| Crystal | Case | Functional | Remark | Result |
|---|---|---|---|---|
| GaN(0001), with three Cl for every four top Ga atoms | ligand transfer Cl* + HCOOH → HCOO* + HCl, which hands HCOO to a top Ga atom (originally bonded to 3 N and 2 Cl), 1.05 nm² cell | transition-state theory on r2SCAN+rVV10 | this method missed its lab check on barriers; a higher saddle may lie on the way; the polar slab has an unscreened field | log10 of the rate of crossing the barrier in s⁻¹ (from the gas at 1 Torr, per free site, 150 °C) -5.1; log10 of the rate of crossing the barrier in s⁻¹ (from the gas at 1 Torr, per free site, 250 °C) -4.1; log10 of the rate of crossing the barrier in s⁻¹ (from the gas at 1 Torr, per free site, 350 °C) -3.4; log10 of the rate constant of crossing the barrier in s⁻¹ (from the adsorbed state, 150 °C) -0.6; log10 of the rate constant of crossing the barrier in s⁻¹ (from the adsorbed state, 250 °C) 2.1; log10 of the rate constant of crossing the barrier in s⁻¹ (from the adsorbed state, 350 °C) 3.8 |
| α-cristobalite SiO₂(101) with a single-silanol density of 4.9 nm⁻² | reaction Zn-O-H* + GaMe3 → Zn-O-GaMe2* + CH4 (next cycle's ligand exchange; following O-H* + ZnMe2 → O-ZnMe* + CH4 and then O-ZnMe* + H2O → O-Zn(OH)* + CH4; the grafted Zn is bonded to one O and one OH of the surface), computational cell spanning 1.63 nm^2 | transition-state theory on rev-vdW-DF2//r2SCAN+rVV10 | r2SCAN+rVV10 missed its lab check on barriers; a higher saddle may lie on the way; a lower path may exist | log10 of the rate of crossing the barrier in s⁻¹ (from the gas at 1 Torr, per free site, 100 °C) -0.5; log10 of the rate of crossing the barrier in s⁻¹ (from the gas at 1 Torr, per free site, 200 °C) -0.3; log10 of the rate of crossing the barrier in s⁻¹ (from the gas at 1 Torr, per free site, 300 °C) -0.2; log10 of the rate of crossing the barrier in s⁻¹ (from the gas at 1 Torr, per free site, 400 °C) -0.1; log10 of the rate constant of crossing the barrier in s⁻¹ (from the adsorbed state, 100 °C) 1.0; log10 of the rate constant of crossing the barrier in s⁻¹ (from the adsorbed state, 200 °C) 3.4 |
| β-Si₃N₄(0001) functionalized with 6.0 NH₂ and 6.0 NH per square nanometer | reaction N-WF3(NH2)2* + NH3 → N-WF2(NH2)3* + HF (co-reactant's ligand exchange; following N-H* + WF6 → N-WF5* + HF and then N-WF5* + NH3 → N-WF4(NH2)* + HF and then N-WF4(NH2)* + NH3 → N-WF3(NH2)2* + HF; the grafted W is bonded to one N of the surface; one surface proton has also moved), computational cell spanning 1.50 nm^2 | transition-state theory on HSE06-D3(BJ)//r2SCAN+rVV10 | r2SCAN+rVV10 missed its lab check on barriers; a higher saddle may lie on the way; the products lie above the transition state; this method's largest rise lies between other states | log10 of the rate of crossing the barrier in s⁻¹ (from the gas at 1 Torr, per free site, 100 °C) -2.3; log10 of the rate of crossing the barrier in s⁻¹ (from the gas at 1 Torr, per free site, 200 °C) -1.2; log10 of the rate of crossing the barrier in s⁻¹ (from the gas at 1 Torr, per free site, 300 °C) -0.4; log10 of the rate of crossing the barrier in s⁻¹ (from the gas at 1 Torr, per free site, 400 °C) 0.1 |
| (2×1) Si₀.₅Ge₀.₅(100) with one hydrogen atom chemisorbed on each atom of the surface dimers | etch step (*Ge)(*Si)(*SiH)Ge(OH) + H2O(g) → (*Ge)(*Si)Ge(OH)2 + *SiH2 (H2O breaking the Ge-Si dimer bond), reacting Ge with initial Ge–O 1.81 Å, Ge–Si 2.40 and 2.48 Å and Ge–Ge 2.45 Å, 2.48 Å bond cleaved, 1.22 nm² supercell | transition-state theory on r2SCAN+rVV10 | this method missed its lab check on barriers; one random arrangement of the alloy | log10 of the rate of crossing the barrier in s⁻¹ (from the gas at 1 Torr, per free site, 25 °C) -13.6; log10 of the rate of crossing the barrier in s⁻¹ (from the gas at 1 Torr, per free site, 250 °C) -6.8; log10 of the rate of crossing the barrier in s⁻¹ (from the gas at 1 Torr, per free site, 600 °C) -3.0; log10 of the rate constant of crossing the barrier in s⁻¹ (from the adsorbed state, 25 °C) -11.4; log10 of the rate constant of crossing the barrier in s⁻¹ (from the adsorbed state, 250 °C) -1.5; log10 of the rate constant of crossing the barrier in s⁻¹ (from the adsorbed state, 600 °C) 3.8 |
| clean Ge(001)-2×1 | reaction GeH3CH3(g) → GeH2CH3* + H* (dissociative adsorption) at neighbouring atoms of two dimers in one row (bare Ge and bare Ge), 2.56 nm² cell | transition-state theory on RPBE//r2SCAN+rVV10 | r2SCAN+rVV10 missed its lab check on barriers | log10 of the rate of crossing the barrier in s⁻¹ (from the gas at 1 Torr, per free site, 300 °C) -4.4; log10 of the rate of crossing the barrier in s⁻¹ (from the gas at 1 Torr, per free site, 400 °C) -3.4; log10 of the rate of crossing the barrier in s⁻¹ (from the gas at 1 Torr, per free site, 500 °C) -2.7 |
| Si(001)-(2×1):H surface, apart from the reacting sites | reaction SiF4(g) → SiF3* + F* (dissociative adsorption) at neighbouring atoms of two dimers in one row (bare Si and bare Si), 2.36 nm² simulation cell | transition-state theory on rev-vdW-DF2//r2SCAN+rVV10 | r2SCAN+rVV10 missed its lab check on barriers | log10 of the rate of crossing the barrier in s⁻¹ (from the gas at 1 Torr, per free site, 400 °C) 1.7; log10 of the rate of crossing the barrier in s⁻¹ (from the gas at 1 Torr, per free site, 600 °C) 2.0; log10 of the rate of crossing the barrier in s⁻¹ (from the gas at 1 Torr, per free site, 800 °C) 2.1; log10 of the rate of crossing the barrier in s⁻¹ (from the gas at 1 Torr, per free site, 1000 °C) 2.3; log10 of the rate constant of crossing the barrier in s⁻¹ (from the adsorbed state, 400 °C) 10.2 |
| otherwise H-covered 2×1 surface of 3C-SiC(001) | reaction C2H4(g) → C2H4* (addition to dangling bonds; one C atom bonds to the bare site) at a bare Si atom, H* on an Si next to the site, 1.52 nm² cell | transition-state theory on rev-vdW-DF2//r2SCAN+rVV10 | r2SCAN+rVV10 missed its lab check on barriers | log10 of the rate of crossing the barrier in s⁻¹ (from the gas at 1 Torr, per free site, 1100 °C) 3.1; log10 of the rate of crossing the barrier in s⁻¹ (from the gas at 1 Torr, per free site, 1350 °C) 3.2; log10 of the rate of crossing the barrier in s⁻¹ (from the gas at 1 Torr, per free site, 1600 °C) 3.3 |
| bare GaAs(001)-c(4×4) (β structure) | reaction H2Se(g) → SeH* + H* (dissociative adsorption) at the two atoms of one dimer (bare As and bare As), dimer in the middle position of its block, in-plane cell area 1.28 nm² | transition-state theory on RPBE//r2SCAN+rVV10 | r2SCAN+rVV10 missed its lab check on barriers | log10 of the rate of crossing the barrier in s⁻¹ (from the gas at 1 Torr, per free site, 400 °C) -6.5; log10 of the rate of crossing the barrier in s⁻¹ (from the gas at 1 Torr, per free site, 550 °C) -4.8; log10 of the rate of crossing the barrier in s⁻¹ (from the gas at 1 Torr, per free site, 700 °C) -3.6 |